First-principles data

## Al2AsPO8 (P222), -2.4% biaxial strain in the (100) plane
PBE+D3(BJ) results
hole mass (harmonic mean over directions): 4.517 m_e
energy relative to the unstrained cell: 6.885 meV/atom
mean in-plane stress, positive in tension: -2.890 GPa

## ordered Ga0.5Al0.5P (P3m1)
GGA-PBE results
hole mass (harmonic mean over directions): 0.312 m_e

## ordered Hg0.25Zn0.75S0.75Se0.25 (P3m1)
RPBE results
hole mass (harmonic mean over directions): 0.386 m_e

## Cs2InBiBrCl5 (I4mm), -2.25% uniaxial strain along [001]
GGA-PBE results
hole mass (harmonic mean over directions): 0.155 m_e
energy relative to the unstrained cell: 2.011 meV/atom
uniaxial stress, positive in tension: -0.703 GPa

## K5LiS3 (P-62m)
GGA-PBE results
remark: doubtful
hole mass (harmonic mean over directions): 6.099 m_e

## cubic perovskite CsF3Sn
GGA-PBE results
hole mass (harmonic mean over directions): 0.212 m_e

## Al5In2P7 (R3m)
GGA-PBEsol results
hole mass (harmonic mean over directions): 0.352 m_e

## Tl3Cu5O4 (C2)
PBEsol+U+D3(BJ) results
hole mass (harmonic mean over directions): 0.788 m_e

## AlGaPSb (Pm)
DFT-LDA results
hole mass (harmonic mean over directions): 0.288 m_e

## ordered Ga0.5Al0.5As (P3m1), at 1 GPa
PBE+D3(BJ) results
hole mass (harmonic mean over directions): 0.180 m_e

## ordered Ba0.5Ca0.5TiO3 (P4/mmm)
r²SCAN results
remark: doubtful
hole mass (harmonic mean over directions): 1.218 m_e

## HfO6Si2 (C222), +2.4% shear strain between [100] and [001]
GGA-PBE results
remark: doubtful
hole mass (harmonic mean over directions): 1.991 m_e

## GaLuO3 (Imm2)
GGA-PBEsol results
remark: doubtful
hole mass (harmonic mean over directions): 1.477 m_e

## Ge2N2O (Imm2), +3% uniaxial strain along [010], other dimensions held
PBEsol+D3(BJ) results
hole mass (harmonic mean over directions): 1.436 m_e
energy relative to the unstrained cell: 5.312 meV/atom
uniaxial stress, positive in tension: 4.408 GPa

## BeY2As2Te (P-6m2)
GGA-PBEsol results
hole mass (harmonic mean over directions): 0.284 m_e

## ordered Ba0.5Sr0.5ZrO3 (Amm2), +1.5% shear strain between [010] and [001]
GGA-PBE results
remark: doubtful
hole mass (harmonic mean over directions): 1.445 m_e